formula; symmetry; system; functional; remark; result
YPt₄Ge; Pmma, no. 51; (001) slab, 6.8 Å film; r²SCAN+SOC; doubtful; density of states within about 0.2 eV of the Fermi level 0.421 states/eV per atom
AlCl₃; -; Zn substituting for Al (Zn(Al)) in a sheet, 1 in 8; PBEsol; -; "net spin moment of the cell 1 μB; largest spin moment on one atom 0.088 μB"
Y₃AuZn₂; P3̄m1, no. 164; (112̄0) slab, 12.5 Å film; PBEsol; -; work function 3.57 eV
Zr2Ti3NbN6; Pmm2; neutral Ti-on-Zr antisite (site 2 of 2), 48-atom cell; PBEsol; -; density of states within about 0.4 eV of the Fermi level 0.411 states/eV per atom
AgInTe₂; I4̄2d, no. 122; Re substituting for Ag (Re(Ag)), 1 in 10; PBEsol; doubtful; "net spin moment of the cell 0.203 μB; largest spin moment on one atom 0.080 μB"
WMn4Al; F-43m; Re substituting for Mn, 1 in 16; LDA; doubtful: it includes the strain energy of another functional's geometry; substitution energy 0.74 eV
WAlO₄; P2₁/c, no. 14; (001) slab, 10.0 Å film; PBEsol; -; density of states within about 0.2 eV of the Fermi level 0.436 states/eV per atom
SrSeO₃; Pnma, no. 62; Fe substituting for Se (Fe(Se)), 1 in 8; r²SCAN+rVV10; -; substitution energy 0.65 eV